Computed values

## CH2CHCCH(ads) on Ir(211)
detailed balance with unit sticking on RPBE//rev-vdW-DF2 results
remark: the same calculation in rev-vdW-DF2 missed its lab check on binding energies
log10(k_des/s⁻¹) at 200 °C: -10.1
log10(k_des/s⁻¹) at 300 °C: -4.9
log10(k_des/s⁻¹) at 400 °C: -1.3

## the gas-phase reaction Hf(NMe2)3(NEtMe) → Hf(NMe2)3 + NEtMe
a collision-limit estimate on CCSD(T)//PBE0-D3(BJ) results
remark: not checked against measurements
upper bound on log10(k∞/s⁻¹) at 200 °C: -24.0
upper bound on log10(k∞/s⁻¹) at 300 °C: -16.4
upper bound on log10(k∞/s⁻¹) at 400 °C: -11.0

## wet-etch step in which aqueous OH⁻ cleaves the Si-Si bond of the Si(OSiH3)2(SiH3)-SiH3 cluster representing the silicon underlying the native oxide, 1 M etchant, 3 more waters treated explicitly, associative channel
PBE0-D3(BJ)/SMD//B3LYP-D4 results
remark: this method missed its lab check
complexation free energy at 25 °C (reactant complex minus separated reactants): 37.5 kJ mol⁻¹
free energy of intermediate 1 (adduct) at 25 °C with respect to the separated reactants: 8.1 kJ mol⁻¹
ΔG(separated reactants → TS2) for Si–Si bond cleavage at 25 °C: 14.3 kJ mol⁻¹
second-intermediate free energy referenced to the free reactants (bond broken, entering group bonded to the centre, 25 °C): -6.0 kJ mol⁻¹
free energy of the H-transfer transition state TS3 relative to the isolated reactants at 25 °C: -10.1 kJ mol⁻¹
Gibbs free energy change from the separated reactants to the product complex at 25 °C: -111.7 kJ mol⁻¹

## Ge_Sn point defect in unsupported puckered 2D SnS
HSE06 results
remark: the defect holds the carrier little better than the perfect sheet does; an unsure charge correction; such values missed their lab check
(+2/0) level relative to the valence band maximum: 0.10 eV
(+2/0) level's depth below the conduction band minimum: 2.14 eV
ε(+2/0) vs. vacuum: -5.12 eV

## gallium nitride, substitutional B on the Ga site, charge +1, spin 1/2, about C3v symmetry, nucleus: B with 3 N at 1.53 Å, part of the defect, 2.75 Å from the atom with the most spin
PBEsol on HSE06 geometries results
¹¹B Fermi contact term A_iso: 0.78 MHz
b(¹¹B) (A∥ = a + 2b): 0.40 MHz
¹¹B nuclear quadrupole coupling eQV_zz/h: 3.37 MHz
Voronoi spin population of the atom: -0.001 electrons

## a-InGaZnO4 (6.9 OH/nm²), In atom (in C10H14InO4; bonded to 4 O, and to 2 O of the surface) of the adsorbed product of the step O-H* + In(acac)3 → O-In(acac)2* + Hacac, surface concentration Γ = 0.86 nm⁻²
r2SCAN on r2SCAN+rVV10 geometries results
remark: one small patch, and a learned potential made the glass; the surface is metastable, as it has a lower form; the product may have lower forms
ground-state QTAIM charge of In: 2.03 e
QTAIM charge of In in the presence of the core hole, including the hole's charge: 2.50 e
adsorbate Bader electron gain in the core-hole state (overstates charge transfer): 0.24

## antipolar orthorhombic Pbca Hf0.5Zr0.5O2 with a beryllium cation fraction of 9.38% and a compensating oxygen-vacancy concentration of 4.69% of O sites, cell and ions relaxed to zero stress, single Zr15Hf14Be3O61 SQS cell
HSE06 on r2SCAN+rVV10 geometries results
remark: not checked against measurements
E − E_Pca2_1: -23.5 meV per formula unit

## SiO2/Si3N4 interface, O atom (bonded to 3 Si at 1.69 to 1.75 Å; 4.0 Å from the defect's centre; 0.4 Å into the amorphous SiO2 from the interface) at an O vacancy (charge +2; 2.7 Å into the amorphous SiO2 from the interface) in a stack
HSE06 ΔSCF results
remark: atoms' shifts narrowly missed their lab check; one small model of the interface
ΔEB(O 1s) relative to the same atom in the defect-free system: 3.31 eV

## gas-phase reaction PCl2(NCO) → PCl2 + NCO
a collision-limit estimate on ωB97M-V//PBE0-D3(BJ) results
remark: not checked against measurements
upper bound on log10(k∞/s⁻¹) at 200 °C: -20.3
upper bound on log10(k∞/s⁻¹) at 300 °C: -13.6
upper bound on log10(k∞/s⁻¹) at 400 °C: -8.9

## hexagonal close-packed osmium, single-crystalline, (10-11) top surface, in-plane current with I ⟂ [-12-10], specularity parameter p = 0 at all surfaces
r2SCAN + a Boltzmann size-effect model results
thin-film resistivity at 295 K and 5 nm thickness: 12.3 μΩ-cm
thin-film resistivity at 295 K and 10 nm thickness: 9.22 μΩ-cm
thin-film resistivity at 295 K and 20 nm thickness: 7.68 μΩ-cm

## silicon (Fd-3m, cubic), Si-site In impurity at the 90-degree Shockley partial dislocation, Burgers vector 1/6⟨112⟩, line along ⟨110⟩, glide plane (111), core structure: glide set, with the single-period reconstruction, one defect per 15.4 Å of line
r2SCAN results
remark: this method missed its lab check
Eb to the dislocation (q = -1, Eb > 0 attractive): 0.72 eV
Eb to the dislocation (q = 0, Eb > 0 attractive): 0.65 eV

## gaseous Sc(SH)3
PBE0-D3(BJ) results
dipole moment: 0.04 D
HOMO level: -7.84 eV
calculated E_gap (HOMO-LUMO): 5.28 eV
zero-point energy (ZPE): 67.0 kJ mol⁻¹
standard molar entropy at 298 K: 381 J/(mol K)
harmonic frequency of the mode with the highest IR intensity: 389 1/cm

## methylated amorphous SiO2 (a model of SiOCH), with 2.8 Si-CH3 and 1.4 OH per nm², reaction O-H* + Ru(cymene)(chd) → O-Ru(cymene)(chd·H)* (Ru(cymene)(chd) = (1,3-cyclohexadiene)(p-cymene)ruthenium), 1.45 nm² cell, gas at 10 Pa
transition-state theory on rev-vdW-DF2//r2SCAN+rVV10 results
remark: this method missed its lab check on sticking probabilities; a lower path may exist; one patch of a glass that a learned potential made; the slab may have a lower form
Arrhenius Ea of the reaction from the adsorbed state at 250 °C: 0.90 eV
log10 of the rate constant from the adsorbed state in s⁻¹ at 250 °C: 3.3
log10 of the rate constant of the reverse reaction in s⁻¹ at 250 °C: 7.6
lg(rf / s⁻¹) per site, reverse reaction excluded, T = 250 °C: -5.2

## layered Ruddlesden-Popper perovskite Ca3Zr2O7, stress-free, space group Cmc21
PBEsol results
remark: not checked against measurements
lowest zone-center optical phonon frequency of the 24-atom cell without LO-TO splitting: 92 1/cm
highest optic-mode wavenumber at the Brillouin-zone centre (cell of 24 atoms, LO–TO splitting omitted): 741 1/cm

## generalized stacking fault at half of the 1/6[11-2] displacement on (111) in a random fcc Au0.917Ni0.083 alloy, no solute redistribution
r2SCAN results
remark: rough
dilatation normal to the fault: 0.09 angstrom

## wz-GaN with a cation-site Y concentration of 41.7%, cell and ions relaxed to zero stress, single Ga28Y20N48 SQS cell
LDA results
remark: not checked against measurements
unit-cell edge length a: 3.426 angstrom
c lattice parameter: 5.266 angstrom